Simulation summary

Task: estimate the DFT (r2SCAN) result for a Si vacancy near the SiO2 interface on both polar faces of 4H-SiC (model 3) (Si-face (0001) 4H-SiC/SiO2 interface 1, 0.6 Å into the 4H-SiC, 3C+1O coordination) (remark: one site in one model; shallow levels aren't counted; the defect moves or rebonds away from this site; includes a wider rearrangement of the stack; its rebonding leaves an atom further out short of a bond; a broken-symmetry spin state).
Answer: stable charge state at the VBM of 4H-SiC 2 e and equilibrium charge state at E_F = E_C in 4H-SiC -3 e

Task: estimate the hybrid DFT (HSE06) result for a complex of N in an interstitial position and O in an interstitial position in elemental silicon (Si) (overall spin moment 0 μB when the defect charge is +1, 1 μB when it is 0) (remark: one charge is never the lowest (negative U); from an extrapolated curve; such values missed their lab check).
Answer: reorganisation energy λ for q = 0, starting at the q = +1 equilibrium geometry 0.33 eV

Task: estimate the r2SCAN + transition-state theory with a kT/h prefactor result for a Ga dangling bond (back-bonds to two As and one O) near Al2O3 on In0.5Ga0.5As(001) with a cation-terminated surface (0.5 Å into the In0.5Ga0.5As from interface 2, the lower cation-terminated (001) face of In0.5Ga0.5As against Al2O3, total charge 0, reaction: Ga-H + NH3 → Ga-NH2 + H2) (remark: one path at one site in one model; not checked against measurements).
Answer: log₁₀ of the forward reaction rate (s⁻¹) including zero-point energy at 125 °C -3.7, log₁₀ of the forward reaction rate (s⁻¹) including zero-point energy at 400 °C 3.3, log10 k_−1 (k_−1 in s⁻¹, reverse step, ZPE-corrected) at 125 °C -2.8 and log10 k_−1 (k_−1 in s⁻¹, reverse step, ZPE-corrected) at 400 °C 3.9

Q: What does r2SCAN+rVV10 give for single Mg atom on a pristine 2D GaSe sheet, one monolayer thick and freestanding (remark: this method missed its lab check; a lower state that displaces an atom of the sheet isn't counted)?
A: The binding strength at the deepest site, measured from the isolated atom (positive if bound) is 0.14 eV and the energy at the most stable site relative to bulk Mg is 1.68 eV.

Q: What does r2SCAN-D4//ωB97X-D3(BJ) give for an intermediate of the gas-phase protolysis Pt(MeCp)(CH3)3 + HBr → Pt(MeCp)(CH3)2Br + CH4 (singlet, whose only reacting bonds are the old Pt-C and the new H-C) (remark: not checked against measurements)?
A: The ΔH_298 with respect to the isolated reactants is 79.1 kJ mol⁻¹.

Q: What does DFT (r2SCAN) give for 4H-SiC:Se (P63mc, [Se] = 3.0×10²¹ cm⁻³, 6.25% of Si sites) (neutral impurity under periodic boundary conditions, cubic-like (k) site surrounded by 4 C, site-symmetry group m (C_s), cell held at the undoped r2SCAN lattice, without spin-orbit coupling) (remark: not checked against measurements; another form is close in energy, and other methods may prefer it)?
A: The valence-band shift ΔE_v relative to the undoped crystal, aligned at the host cores is -0.054 eV, the spectral weight retained by the valence band edge is 86 % and the selenium character of the valence band edge is 3.2 %.

Task: estimate the r2SCAN+rVV10//rev-vdW-DF2 result for atomic I on CH2CHCH2-precovered (3.4 nm⁻²) Co/Si-terminated CoSi(100) (simulation cell of 1.17 nm² in the surface plane) (remark: the same calculation in rev-vdW-DF2 missed its lab check on clean surfaces; the slab's lower magnetic state isn't used).
Answer: E_ads (negative if bound) -2.83 eV and E_ads − E_ads(clean surface), positive if weaker -0.04 eV

Task: estimate the DFT (r2SCAN) result for Na migration by the vacancy mechanism in Au (Fm-3m) (on Au's site, paired with a vacancy of Au) (remark: not checked against measurements).
Answer: migration barrier in all three dimensions 0.45 eV, maximum saddle-point energy of the dopant-moving jumps, with the lowest dopant–vacancy pair as zero 0.28 eV and solute–vacancy binding enthalpy at 0 K (positive when the pair is bound) 0.00 eV